Calculated properties

1. CH3OH adsorbed on the Ru(0001) surface: rev-vdW-DF2 (remark: this method missed its lab check) chemisorption or physisorption energy (negative if bound) -0.76 eV, energy of formation from CH4(g), H2O(g) and H2(g) 0.41 eV
2. SF6 adsorbed on NH2/NH3-terminated AlN(0001), 3 NH2 and 1 NH3 per 4 top Al atoms, adsorbed as the whole molecule, 1.00 per square nanometre: HSE06-D3//r2SCAN+rVV10 (remark: not checked against measurements; the slab has an unscreened polarization field) E_slab+ads − E_slab − E_ads,free -0.21 eV
3. MoF6 adsorbed on Mo(110) precovered with 7.1 F per nm², 1.12 nm² cell: rev-vdW-DF2 (remark: this method missed its lab check on clean surfaces; the layer rearranges into a higher form than its reference, and a lower one may exist; an adsorbed state may be short-lived) chemisorption or physisorption energy (negative if bound) -1.87 eV, coverage-induced change in adsorption energy from the clean surface (positive if weaker) 0.72 eV
4. F-precovered Ir(111) (13.6 F per nm²) with adsorbed H2O, in-plane cell area 1.03 nm²: optB88-vdW//rev-vdW-DF2 (remark: the same calculation in rev-vdW-DF2 missed its lab check on clean surfaces) chemisorption or physisorption energy (negative if bound) -2.00 eV, coverage-induced change in adsorption energy from the clean surface (positive if weaker) -1.48 eV
5. SiH3 adsorbed on Si(100)-(2×1), with one Cl on each dimer atom, coverage 0.85 per nm², intact: r2SCAN+rVV10 (remark: not checked against measurements; a self-trapped state could be lower; the gap nearly closes, so it's sensitive to the cell and method; at best metastable, as a reacted form is lower in r2SCAN+rVV10) E_slab+ads − E_slab − E_ads,free -0.47 eV
6. Ta(NMe2)5 adsorbed on amorphous Al2O3 with 7.2 F per nm², adsorbed as the whole molecule, 0.45 per square nanometre: RPBE-D3//r2SCAN+rVV10 (remark: not checked against measurements; partly dissociated, with a bond stretched by over 18%; one small patch, and a learned potential made the glass; the surface is metastable, as it has a lower form; a bond of the surface opens) E_slab+ads − E_slab − E_ads,free -1.65 eV
7. SiH4 adsorbed on dried amorphous SiO2, with strained, exposed Si and 1.4 free OH per nm², coverage 0.69 per nm², intact: ωB97M-V//r2SCAN+rVV10 (remark: the same calculation in r2SCAN+rVV10 missed its lab check; one small patch, and a learned potential made the glass; the surface is metastable, as it has a lower form; at best metastable, as a reacted form is lower in r2SCAN+rVV10) E_slab+ads − E_slab − E_ads,free -0.31 eV
8. EtSH adsorbed on hydroxylated monoclinic HfO2(001), with 7.6 bridging OH per nm², adsorbed as the whole molecule, 0.95 per square nanometre: RPA+rSE@PBEsol//r2SCAN+rVV10 (remark: not checked against measurements) E_slab+ads − E_slab − E_ads,free -0.93 eV
9. Al(CH3)2F(ads) on RuAl(100) with Al termination: RPBE//rev-vdW-DF2 (remark: the same calculation in rev-vdW-DF2 missed its lab check) chemisorption or physisorption energy (negative if bound) -1.10 eV, formation energy (reference phases: Al(s), CH4(g), HF(g), H2(g)) -1.06 eV
10. CoCp2 adsorbed on bare monoclinic ZrO2(-111), adsorbed as the whole molecule, 0.75 per square nanometre: ωB97M-V//r2SCAN+rVV10 (remark: not checked against measurements) E_slab+ads − E_slab − E_ads,free -1.12 eV
11. SiCl4 adsorbed on the β-Si3N4(0001) surface bearing 6.0 F and 6.0 NH groups per nm², adsorbed as the whole molecule, 0.67 per square nanometre: ωB97M-V//r2SCAN+rVV10 (remark: not checked against measurements) E_slab+ads − E_slab − E_ads,free -0.42 eV
12. CH3CCH adsorbed on the W(110) surface: optB88-vdW//rev-vdW-DF2 (remark: the same calculation in rev-vdW-DF2 missed its lab check) chemisorption or physisorption energy (negative if bound) -4.23 eV, reaction energy of formation from gaseous CH4 and gaseous H2 0.54 eV
13. TaBr3(ads) on nitrogen-terminated ε-TaN(10-11): optB88-vdW//rev-vdW-DF2 (remark: the same calculation in rev-vdW-DF2 missed its lab check) chemisorption or physisorption energy (negative if bound) -6.01 eV, formation energy relative to Ta(s), HBr(g) and H2(g) -6.15 eV
14. H2S adsorbed on fluorinated hexagonal La2O3(0001), with 15.0 F per nm², adsorbed as the whole molecule, 0.83 per square nanometre: ωB97M-V//r2SCAN+rVV10 (remark: not checked against measurements; one of several forms of this termination; the surface is metastable, as it has a lower form) E_slab+ads − E_slab − E_ads,free -0.51 eV
15. HfCp(NMe2)3 adsorbed on Ge(100)-(2×1), with one Cl on each dimer atom, adsorbed as the whole molecule, 0.78 per square nanometre: HSE06-D3//r2SCAN+rVV10 (remark: not checked against measurements; the gap nearly closes, so it's sensitive to the cell and method; at best metastable, as a reacted form is lower in r2SCAN+rVV10) E_slab+ads − E_slab − E_ads,free -0.65 eV
16. GeCl4 adsorbed on bare NiAl(110), coverage 1.08 per nm², intact: rev-vdW-DF2 (remark: the same calculation in r2SCAN+rVV10 missed its lab check; at best metastable, as a reacted form is lower in r2SCAN+rVV10) E_slab+ads − E_slab − E_ads,free -0.38 eV